- WO₃ in the amorphous state, reaction W-O + H2S → W-SH + H-O of one molecule with one W-O bond, one scissile bond of 1.94 Å selected for a low-lying transition state, with 5 O around the target W and 2 W around the leaving O, whose other bond is at 105° to it: r2SCAN+rVV10 (remark: barely checked against measurements; a learned potential made the glass; other bonds change too; its cells are open ones, with large voids; probably about 0.2 eV too low, to judge by coupled cluster on molecules; the search is unsure in glasses with a metal; the attacked bond doesn't fully break; counted from a lower form of the glass) saddle-point energy (isolated molecule + pristine glass taken as zero) -0.22 eV
- organosilicate glass (SiCOH) with CH3/Si = 1/3 (Si₃₀C₁₀O₅₅H₃₀ model), reaction Si-CH3 + H2S → Si-SH + CH4 of one molecule with one Si-CH3 bond, single site chosen for a low-energy product: bond length 1.84 Å, Si under attack with 3 O and 1 C neighbors, departing C with 3 H and 1 Si neighbors and angles to the bond of 110°, 111° and 112°: rev-vdW-DF2 on r2SCAN+rVV10 geometries (remark: barely checked against measurements; the glass is a bond-switching model; probably about 0.2 eV too low, to judge by coupled cluster on molecules) saddle-point energy (isolated molecule + pristine glass taken as zero) 2.17 eV, transition-state energy above the molecule's lowest state beside the bond 2.64 eV
- hydroxylated α-Al2O3(0001), with 15.3 bridging OH per nm², reaction O-AlMeCl* + O3 → O-AlCl(OOOMe)* (oxidant's insertion; following O-H* + AlMe2Cl → O-AlMeCl* + CH4; the grafted Al is bonded to one O and two OH of the surface), 1.37 nm² cell: ωB97M-V//r2SCAN+rVV10 (remark: not checked against measurements; a barrierless path may exist; a higher saddle may lie on the way; one determinant describes ozone poorly; the saddle covers only a later part of the step) energy of the transition state above the separated reactants -1.30 eV
- β-Si3N4(10-10) with 4.5 NH2 and 4.5 NH per nm², etch step (*N)3Si(NH2) + HCl(g) → (*N)3SiCl + NH3(g) (HCl replacing NH2), 1.32 nm² cell: HSE06-D3(BJ)//r2SCAN+rVV10 (remark: r2SCAN+rVV10 missed its lab check on barriers; a higher saddle may lie on the way; a lower path may exist; the saddle covers only a later part of the step) ΔE_TS vs. isolated reactants -0.14 eV
- hydroxylated α-cristobalite SiO₂(101) surface with a single-silanol density of 4.9 OH/nm², etch step (*O)3Si(OH) + HF(g) + NH3(g) → (*O)3SiF + H2O(g) + NH3(g) (HF replacing OH, with NH3 as the proton's relay), periodic surface cell, 1.63 nm² in area: r2SCAN+rVV10 (remark: this method missed its lab check on barriers; a higher saddle may lie on the way; the saddle covers only a later part of the step) ΔE_TS (relative to the separated reactants) -0.75 eV
- amorphous Al3O3N, reaction Al-O + H2 → Al-H + H-O of one molecule with one Al-O bond, mean over 2 typical bonds: rev-vdW-DF2 on r2SCAN+rVV10 geometries (remark: barely checked against measurements; a learned potential made the glass; probably about 0.2 eV too low, to judge by coupled cluster on molecules; the search is unsure in glasses with a metal; the molecule may have easier ways to react; at some sites the attacked bond doesn't fully break) saddle-point energy (isolated molecule + pristine glass taken as zero) 2.52 eV
- GeSe in the amorphous state, reaction Ge-Ge + CH3OH → Ge-OCH3 + H-Ge of one molecule with one Ge-Ge bond, typical single bond, r = 2.6 Å, attacked Ge (3 Se, 1 Ge), leaving Ge (2 Se, 1 Ge, at 94° and 103° to the bond): rev-vdW-DF2 on r2SCAN+rVV10 geometries (remark: barely checked against measurements; a learned potential made the glass; probably about 0.2 eV too low, to judge by coupled cluster on molecules; the attacked bond doesn't fully break) saddle-point energy (isolated molecule + pristine glass taken as zero) 2.18 eV, transition-state energy above the molecule's lowest state beside the bond 1.93 eV
- La₂Hf₂O₇ in the amorphous state, reaction Hf-O + NH3 → Hf-NH2 + H-O of one molecule with one Hf-O bond, for one 2.03 Å Hf–O bond chosen for a low-energy transition state, attacked Hf bonded to 6 O, leaving O bonded to 1 Hf and 3 La at 87°, 95° and 96° to that bond: r2SCAN+rVV10 (remark: barely checked against measurements; a learned potential made the glass; other bonds change too; probably about 0.2 eV too low, to judge by coupled cluster on molecules; the search is unsure in glasses with a metal; the attacked bond doesn't fully break; a higher saddle may lie on the way) saddle-point energy (isolated molecule + pristine glass taken as zero) 0.68 eV
- GeS₂ in the amorphous state, reaction Ge-S + H2S → Ge-SH + H-S of one molecule with one Ge-S bond, single typical site: bond length 2.21 Å, Ge under attack with 4 S neighbors, departing S with 2 Ge neighbors and a bond angle of 98°: rev-vdW-DF2 on r2SCAN+rVV10 geometries (remark: barely checked against measurements; a learned potential made the glass; probably about 0.2 eV too low, to judge by coupled cluster on molecules) saddle-point energy (isolated molecule + pristine glass taken as zero) 1.22 eV, transition-state energy above the molecule's lowest state beside the bond 0.92 eV
- amorphous hydrogenated silicon with 10 at.% hydrogen content (simulated as H₁₂Si₁₀₈), reaction Si-H + H2S → Si-SH + H2 of one molecule with one Si-H bond, search over bonds of this kind, lowest result: r2SCAN on r2SCAN+rVV10 geometries (remark: barely checked against measurements; a learned potential made the glass; some cells of the glass have a lower form; probably about 0.2 eV too low, to judge by coupled cluster on molecules; a higher saddle may lie on the way; the gap nearly closes, so one determinant may be unreliable) saddle-point energy (isolated molecule + pristine glass taken as zero) 1.22 eV
- a-SiO_x with x = 1.75 (simulation cell: Si₄₀O₇₀), reaction Si-O + H2 → Si-H + H-O of one molecule with one Si-O bond, for a single 1.65 Å bond selected for its low transition-state energy, attacked Si coordinated by 2 O and 2 Si, leaving O by 2 Si, Si–O–Si angle 146°: PBE0-D3(BJ) on r2SCAN+rVV10 geometries (remark: barely checked against measurements; the glass is a bond-switching model; probably about 0.2 eV too low, to judge by coupled cluster on molecules) saddle-point energy (isolated molecule + pristine glass taken as zero) 1.75 eV, transition-state energy above the molecule's lowest state beside the bond 1.86 eV
- InGaZnO₄ in the amorphous state, reaction Ga-O + NH3 → Ga-NH2 + H-O of one molecule with one Ga-O bond, one scissile bond (1.91 Å, chosen for a low TS), attacked Ga center bound to 5 O, leaving-group O to 2 Ga and 1 In at 104° and 105° to the scissile bond: rev-vdW-DF2 on r2SCAN+rVV10 geometries (remark: barely checked against measurements; a learned potential made the glass; other bonds change too; probably about 0.2 eV too low, to judge by coupled cluster on molecules; the search is unsure in glasses with a metal) saddle-point energy (isolated molecule + pristine glass taken as zero) 0.42 eV
- porous organosilicate glass (SiCOH) with two methyl groups to three Si (modelled as Si27C18O45H54), reaction Si-CH3 + HBr → Si-Br + CH4 of one molecule with one Si-CH3 bond, at one 1.84 Å bond picked for a low product, with the attacked Si bonded to 3 O and 1 C, and the leaving C to 3 H and 1 Si at angles of 110°, 111° and 111° to the bond: PBE0-D3(BJ) on r2SCAN+rVV10 geometries (remark: barely checked against measurements; the glass is a bond-switching model; probably about 0.2 eV too low, to judge by coupled cluster on molecules) saddle-point energy (isolated molecule + pristine glass taken as zero) 1.55 eV, transition-state energy above the molecule's lowest state beside the bond 1.81 eV
- amorphous Si₂₈B₆P₄O₇₅ (BPSG, 3 B : 2 P : 14 Si), reaction P=O + HCl → P(Cl)-OH of one molecule with one P=O bond, at a representative 1.45 Å P=O bond, attack at the P of the PO₄ unit with bonds of 1.45, 1.56, 1.56 and 1.58 Å, double-bond O linked to 1 P: rev-vdW-DF2 on r2SCAN+rVV10 geometries (remark: barely checked against measurements; the glass is a bond-switching model; probably about 0.2 eV too low, to judge by coupled cluster on molecules; includes a lasting rearrangement of the glass) saddle-point energy (isolated molecule + pristine glass taken as zero) 0.86 eV
- hydrogenated amorphous silicon carbide (SiC:H) with 42% H (modelled as Si40C44H60), reaction Si-C + HCl → Si-Cl + H-C of one molecule with one Si-C bond, at one 1.88 Å bond picked for a low transition state, with the attacked Si bonded to 3 C and 1 Si, and the leaving C to 2 H and 2 Si at angles of 111°, 111° and 112° to the bond: r2SCAN+rVV10 (remark: barely checked against measurements; the glass is a bond-switching model; probably about 0.2 eV too low, to judge by coupled cluster on molecules) saddle-point energy (isolated molecule + pristine glass taken as zero) 0.68 eV, transition-state energy above the molecule's lowest state beside the bond 1.02 eV
- Si-rich a-SiN:H with 13 at.% H (Si₅₂N₅₆H₁₆ model), reaction Si-H + NH3 → Si-NH2 + H2 of one molecule with one Si-H bond, search over bonds of this kind, lowest result: rev-vdW-DF2 on r2SCAN+rVV10 geometries (remark: barely checked against measurements; the glass is a bond-switching model; probably about 0.2 eV too low, to judge by coupled cluster on molecules) saddle-point energy (isolated molecule + pristine glass taken as zero) 0.76 eV